Compound & Case & Functional & Remark & Result \\
\hline
a-InGaZnO (In:Ga:Zn = 1:2:1) & Ga atom (bonded to 4 O; to 5 O without the defect; 2.38 Å from the defect) at an O vacancy (charge 0; the missing O was bonded to 3 Ga; nearest metals Ga at 1.6 Å, Ga at 1.8 Å, Ga at 2.4 Å, Zn at 2.7 Å and Ga at 3.5 Å) & r2SCAN & such values missed their lab check; a learned potential made the glass; the sign means little, as η is near 1 & ⁷¹Ga C_Q -19.4 MHz; η_Q 0.95 \\
reaction Mo((CH3)3CN)(N(CH3)2)* → Mo(N(CH3)2)* + (CH3)3CN* on Mo/N-terminated β-Mo2N(001) & - & RPBE//rev-vdW-DF2 & the program warned about an electronic state; a much lower path may exist; an earlier saddle may be higher & activation barrier relative to the adsorbed reactant 1.78 eV \\